amorphous SiO<sub>2</sub> with 4.1 OH/nm², gain peak (mostly the O-C stretch of CH3 bonded to O) in the infrared difference spectrum (after less before, reacting groups only, field normal to the surface, 20 cm-1 line width) of the step O-H* + Si(nPr)(OMe)3 → O-Si(nPr)(OMe)2* + MeOH, cell covering 1.5 square nanometres / r2SCAN+rVV10 (remark: not checked against measurements; one small patch, and a learned potential made the glass; the product may have lower forms) / integrated absorption intensity A gained per cell, as for one IR line of equal height 60 km/mol
otherwise H-covered Si(001)-2×1, gain peak (mostly the symmetric Si-H stretch of SiH3 bonded to Ge) in the infrared difference spectrum (after less before, reacting groups only, field normal to the surface, 20 cm-1 line width) of the step SiH3Cl(g) → SiH3* + Cl* (at neighbouring atoms of two dimers in one row (bare Ge and bare Ge)), 2.4 nm² cell / r2SCAN+rVV10 (remark: not checked against measurements; this method's intensities are noisy on Si and Ge, and weak ones by twofold or more; the product may have lower forms) / integrated absorption intensity A gained per cell, as for one IR line of equal height 18 km/mol